Computed values

Q: What does DFT-PBEsol give for Cd1 Pb2 Se1 Te2 in P-3m1 (remark: doubtful: it includes the strain energy of another functional's geometry)?
A: The formation energy from the elements is -0.36 eV/atom.

Task: estimate the rVV10 result for Pb1 Sb4 Te7 in P-3m1.
Answer: formation energy from the elements -0.17 eV/atom

Task: estimate the PET-OMat-S (machine-learned potential) result for C2 Er1 Nb1 in R-3m.
Answer: formation energy from the elements -0.50 eV/atom

Q: What does DFT-r2SCAN give for LiAg2Al in Pm-3m?
A: The formation energy from the elements is -0.17 eV/atom.

Q: What does DFT (LDA) give for GaAl2BP4 in Pmm2?
A: The formation energy from the elements is -0.37 eV/atom.

Q: What does SevenNet-0+D3(BJ) (machine-learned potential) give for ordered Zr₀.₇₅Ti₀.₂₅O₂ in P-4m2?
A: The formation energy from the elements is -3.27 eV/atom.

Task: estimate the vdW-DF-cx result for MgGe3Zn2O6 in P3m1 (remark: doubtful: it includes the strain energy of another functional's geometry).
Answer: formation energy from the elements -1.35 eV/atom

Task: estimate the DFT-PBEsol result for HfZrN2 in P4/mmm.
Answer: formation energy from the elements -1.96 eV/atom

Q: What does TPSS give for Cu1 Se4 W1 in P-1 (remark: doubtful: it includes the strain energy of another functional's geometry)?
A: The formation energy from the elements is -0.06 eV/atom.

Task: estimate the PET-MAD-S 1.6 (machine-learned potential) result for LaGaTe2H2 in Pmm2.
Answer: formation energy from the elements -0.44 eV/atom

Q: What does rSCAN give for Cd1 Mn1 Se2 in Pm (remark: doubtful: it includes the strain energy of another functional's geometry)?
A: The formation energy from the elements is -0.83 eV/atom.

Task: estimate the DFT-PBE result for F3 Li1 Mn1 in Pccn.
Answer: formation energy from the elements -2.59 eV/atom

Task: estimate the DFT-PBEsol result for Nb1 O5 W1 in I4mm.
Answer: formation energy from the elements -2.28 eV/atom

Task: estimate the DFT-PBE result for KFe2As2 in I4/mmm.
Answer: formation energy from the elements -0.28 eV/atom

Task: estimate the DFT-PBEsol result for Ag4Rh2HgSi in R3m (remark: doubtful: it includes the strain energy of another functional's geometry).
Answer: formation energy from the elements 0.01 eV/atom

Q: What does DFT-r2SCAN give for Bi3 Ge1 S7 Sb1 in P3m1 (remark: doubtful: it includes the strain energy of another functional's geometry)?
A: The formation energy from the elements is -0.32 eV/atom.

Q: What does DFT (LDA) give for TaNbS5 in I4mm (remark: doubtful: it includes the strain energy of another functional's geometry)?
A: The formation energy from the elements is -0.53 eV/atom.

Task: estimate the r2SCAN+rVV10 result for As2 Sb2 Se3 Te3 in Cm (remark: doubtful: it includes the strain energy of another functional's geometry).
Answer: formation energy from the elements -0.09 eV/atom

Task: estimate the DFT-PBE result for Mo1 Se4 Sn1 Te4 W2 in Cm (remark: doubtful: it includes the strain energy of another functional's geometry).
Answer: formation energy from the elements -0.13 eV/atom

Q: What does PBE+D3(BJ) give for Li4AsH in I41/a?
A: The formation energy from the elements is -0.56 eV/atom.

Task: estimate the revPBE result for O4 Sn1 V1 in Pnc2 (remark: doubtful: it includes the strain energy of another functional's geometry).
Answer: formation energy from the elements -1.72 eV/atom

Q: What does PBE+D3(BJ) give for Bi1 O2 Se2 V1 in P-6m2?
A: The formation energy from the elements is -0.68 eV/atom.

Task: estimate the MACE-MPA-0+D3(BJ) (machine-learned potential) result for Zn2InAl3O8 in Cm.
Answer: formation energy from the elements -2.46 eV/atom

Task: estimate the SevenNet-l3i5+D3(BJ) (machine-learned potential) result for Cu2 I6 Li1 Sb1 in P4/m.
Answer: formation energy from the elements -0.17 eV/atom